First-principles data

1. Mg2Cu6P5 [I4/mmm]: r2SCAN mean Bader basin volume (Mg) 6.3 Å³, mean Bader basin volume (Cu) 12.5 Å³, mean Bader basin volume (P) 19.6 Å³